First-principles data

We ran LAK with a full core hole on r2SCAN geometries on an O atom (of a hydroxyl; neighbours Zn at 2.05 Å (which has 4 O), In at 2.10 Å (5 O), Zn at 2.10 Å (4 O); H at 1.042 Å; 1.04 Å from the defect) at interstitial H (charge +1; as a hydroxyl; nearest metals Zn at 2.5 Å, In at 2.6 Å, Ga at 2.6 Å, Zn at 2.6 Å and Zn at 2.8 Å) in low-density a-InGaZnO4 model with ρ = 4.75 g·cm⁻³ (remark: such values missed their lab check; a learned potential made the glass; includes a lasting rearrangement of the glass) and found that its E_onset(with defect) − E_onset(without defect) for the same atom's O K-edge absorption is 1.22 eV and its O K-edge absorption centroid shift relative to the same atom without the defect is 1.21 eV.
We ran PBEsol on HSE06 geometries on a pair made of a substitutional As impurity at the Si site and a vacancy on the O sublattice in quartz (SiO2) (P3221, #154) (charge 0, spin 1/2, about C1 symmetry, nucleus: O with 1 Si at 1.60 Å and 1 As at 1.78 Å, 4.56 Å from the atom with the most spin) and found that its ¹⁷O isotropic hyperfine coupling constant is -92.9 MHz, its ¹⁷O axial hyperfine parameter b with A∥ = a + 2b is -11.8 MHz, its CQ(¹⁷O) is -6.26 MHz and its atomic spin population (Voronoi partitioning) is 0.077 electrons.